Task: estimate the HSE06 on r²SCAN+rVV10 geometries result for 2H-WSe2 (P63/mmc) with Re on 12.5% of the W sites (2.0×10²¹ cm⁻³) (bulk layered crystal, periodic array of neutral dopants, at the undoped r2SCAN+rVV10 lattice, site symmetry mm2, no spin-orbit coupling) (remark: not checked against measurements; another form is close in energy, and other methods may prefer it; unreliable, as the coarse k-mesh may polarize the carriers falsely; its carriers are neither clearly free nor bound).
Answer: magnetic moment per dopant atom 0.79 Bohr magnetons, magnetisation projected onto the Re atom 0.35 Bohr magnetons and mag. moment on the atoms bonded to Re 0.08 Bohr magnetons

Task: estimate the LAK on r²SCAN+rVV10 geometries result for 2H-WS2 (P63/mmc) with F on 1% of the S sites (3.7×10²⁰ cm⁻³) (bulk layered crystal, periodic array of neutral dopants, at the undoped r2SCAN+rVV10 lattice, site symmetry m, no spin-orbit coupling) (remark: not checked against measurements; another form is close in energy, and other methods may prefer it).
Answer: magnetic moment per dopant atom 1 Bohr magnetons, magnetisation projected onto the F atom 0.05 Bohr magnetons and mag. moment on the atoms bonded to F 0.76 Bohr magnetons